Ba8P3NI4 [R-3m]; r2SCAN+rVV10; nearest neighbours (Ba–N) 2.93 Å; nearest neighbours (Ba–P) 3.14 Å; nearest neighbours (Ba–I) 3.62 Å
TlInGa2I4 [P2/m]; r2SCAN+rVV10; energy above hull 111 meV/atom; cohesive energy 2.53 eV/atom; density 5.32 g/cm³; formation energy with spin-orbit coupling -0.392 eV/atom
V8Pt [I4/mmm]; r²SCAN; states at the Fermi level 0.99 per eV per atom
RbK2OBr [P4/mmm]; r2SCAN+rVV10; electrons per atom (filled shells, Br 4p) 5.7; band centre from the valence band top (filled shells, Br 4p) -4.29 eV
MnCrS4 [P2/m]; r2SCAN+rVV10; unscreened plasma energy of free electrons 2.21 eV; least unscreened plasma energy over polarisations 1.64 eV; lowest plasmon 6.87 eV; sunlight absorbed by an opaque piece 63 %; daylight through a 10 nm film 44 %; width of hyperbolic range 0.00 eV
NiRuGaAl [Pmmm]; r²SCAN; unscreened plasma energy of free electrons 4.84 eV; least unscreened plasma energy over polarisations 4.70 eV; lowest plasmon 20.04 eV; plasmonic quality −ε1/ε2 at 633 nm 0.15; sunlight absorbed by an opaque piece 46 %; daylight through a 10 nm film 28 %
Pd2CuAg [P4/mmm]; r²SCAN; interband ε2 (3 eV) 10; interband ε2 (5 eV) 5.1
molybdenum tris(metaphosphate) [Cc]; r2SCAN+U; magnetic moment 0.0 μB per atom
Sr2MgZn5 [Cmcm]; r²SCAN; width of hyperbolic range 0.00 eV; mean interband ε2 from 800 to 2500 nm 50
Y2Mn3Si5 [Cm]; r²SCAN; mean Bader charge (Y) 1.66 e; mean Bader charge (Mn) -0.02 e; mean Bader charge (Si) -0.65 e
gadolinium monosulfide [Fm-3m]; r²SCAN; interband ε2 (3 eV) 1.1; interband ε2 (5 eV) 3.9
Y2NiSi3 [Fmmm]; r²SCAN; unscreened plasma energy of free electrons 3.40 eV; least unscreened plasma energy over polarisations 3.19 eV; lowest plasmon 15.88 eV; sunlight absorbed by an opaque piece 52 %; daylight through a 10 nm film 29 %; width of hyperbolic range 0.00 eV
Y5Mg4Ag [P4/mmm]; r²SCAN; mean Bader charge (Y) 1.12 e; mean Bader charge (Mg) -0.91 e; mean Bader charge (Ag) -1.93 e
YScZn2Sn2 [P63/mmc]; r²SCAN; mean interband ε2 from 800 to 2500 nm 22
La2NiIr3Ga4 [P-4m2]; r²SCAN; plasma frequency 3.94 eV; rms Fermi velocity 4.52 ×10⁵ m/s; resistivity times mean free path 14.8 ×10⁻¹⁶ Ω m²; lowest plasma frequency 2.87 eV; highest plasma frequency 4.38 eV; resistivity times mean free path along best axis 11.8 ×10⁻¹⁶ Ω m²
LuNpO4 [R-3m]; HSE06; calculated band gap 2.4 eV